DFT results

α-cristobalite SiO2(101) with 4.9 single silanols per nm², band of the bend of OH bonded to Si (the lower in wavenumber of 2 such; one mode per cell) at the reacting site after the step Ge-O-H* + Hf(NMe2)4 → Ge-O-Hf(NMe2)3* + HNMe2 (earlier: GeCl4 binds at O-H and loses Cl as HCl, then H2O replaces the grafted group's Cl with OH, releasing HCl (three times)), 1.6 nm² cell; DFT-PBEsol (remark: not checked against measurements; the product may have lower forms); infrared intensity (per cell, field normal to the surface): 1.9 km/mol